DFT results

decomposition of adsorbed SiClCH3 to adsorbed CH3 and adsorbed SiCl on the Cu(111) surface by harmonic transition-state theory on optB88-vdW//rev-vdW-DF2 (remark: the same calculation in rev-vdW-DF2 missed its lab check on barriers) => log₁₀ of the forward rate constant kf (s⁻¹) at 200 °C -1.0, log₁₀ of the forward rate constant kf (s⁻¹) at 300 °C 1.3, log₁₀ of the forward rate constant kf (s⁻¹) at 400 °C 3.0, log10 of the reverse rate constant in s⁻¹ at 300 °C, per site at unit coverages 9.4